First-principles data

Compound & System & Method & Remark & Initial-state gallium 1s core-electron binding energy minus its mean value in the film without defects [eV] & Initial-state Ga 1s core-level binding energy shift relative to the same atom in the defect-free structure [eV] \\
\hline
amorphous Ga-Zn oxide (Ga:Zn = 5:1) & Ga atom (bonded to 4 O; 2.90 Å from the defect) at an O vacancy (charge 0; the missing O was bonded to 3 Ga; nearest metals Ga at 1.5 Å, Ga at 1.5 Å, Ga at 2.4 Å, Ga at 2.9 Å and Ga at 3.3 Å) & DFT-r2SCAN & not checked against measurements; a learned potential made the glass; with the core hole its sign may differ & -0.16 & -0.10 \\
amorphous indium-gallium oxide (1:5 In:Ga) & Ga atom (bonded to 5 O; 3.93 Å from the defect) at an O vacancy holding one H (charge +1; as H on metal; the missing O was bonded to 1 In and 2 Ga; nearest metals Ga at 1.7 Å, In at 2.2 Å, Ga at 2.8 Å, Ga at 3.0 Å and Ga at 3.3 Å) & DFT-r2SCAN & not checked against measurements; a learned potential made the glass; includes a lasting rearrangement of the glass; without the cell's charged background, about 0.2 eV higher per unit of positive charge; with the core hole its sign may differ & -0.24 & 0.08 \\
amorphous gallium-zinc oxide (1:1 Ga:Zn) & Ga atom (bonded to 5 O; 3.75 Å from the defect) at an O vacancy with one H 2.5 Å away (charge -1; as H on metal; the missing O was bonded to 1 Ga and 2 Zn; the metals nearest to the vacant site are Ga at 1.6 Å, Zn at 1.7 Å, Zn at 2.2 Å, Ga at 2.9 Å and Ga at 3.3 Å) & DFT-r2SCAN & not checked against measurements; a learned potential made the glass; metals trap two of the electrons; without the cell's charged background, about 0.2 eV higher per unit of positive charge; with the core hole its sign may differ & 0.03 & -0.13 \\
am-Ga$_2$O$_3$ & Ga atom (bonded to 4 O; 3.76 Å from the defect) at an O vacancy (charge 0; the missing O was bonded to 3 Ga; nearest metals Ga at 1.6 Å, Ga at 1.6 Å, Ga at 2.7 Å, Ga at 3.1 Å and Ga at 3.6 Å) & DFT-r2SCAN & not checked against measurements; a learned potential made the glass; with the core hole its sign may differ & -0.42 & -0.15 \\
amorphous Ga-Zn oxide (Ga:Zn = 2:1) & Ga atom (bonded to 5 O; 3.95 Å from the defect) at interstitial H (charge +1; as a hydroxyl; nearest metals Zn at 2.4 Å, Ga at 2.4 Å, Ga at 2.5 Å, Zn at 2.6 Å and Ga at 2.7 Å) & DFT-r2SCAN & not checked against measurements; a learned potential made the glass; without the cell's charged background, about 0.2 eV higher per unit of positive charge; with the core hole its sign may differ & 0.16 & 0.08 \\